Computed values

Q: What does DD-PBE0 on HSE06 geometries give for the As_{Si}-C_{i} associate in diamond cubic silicon (charge 0, spin 1/2, about Cs symmetry, nucleus: Si with 1 C at 1.85 Å and 3 Si at 2.35 to 2.44 Å, 1.85 Å from the atom with the most spin) (remark: sensitive to the k-mesh; the isotropic part lacks core polarization)?
A: The ²⁹Si isotropic hyperfine coupling constant is 26.3 MHz and the ²⁹Si anisotropic hyperfine parameter b (with A∥ = a + 2b) is -0.44 MHz.